DFT results

monoclinic CsSrMnCrN4 (space group P21/m)
functional: DFT (r2SCAN)
γ (most stable face and termination): 0.12 J/m^2